Task: estimate the r²SCAN-D4//ωB97X-D3(BJ) result for F atom elimination from CF3COOH upon gas-phase electron capture to leave the CF2C(O)OH⁻ anion (parent molecule: trifluoroacetic acid) (remark: not checked against measurements).
Answer: reaction threshold energy from thermochemistry at 0 K 3.30 eV

Q: What does CCSD(T)//ωB97X-D3(BJ) give for the gas-phase dissociative electron attachment e⁻ + Ru(allyl)I → Ru(allyl) + I⁻ (remark: not checked against measurements)?
A: The reaction threshold energy from thermochemistry at 0 K is 0.06 eV.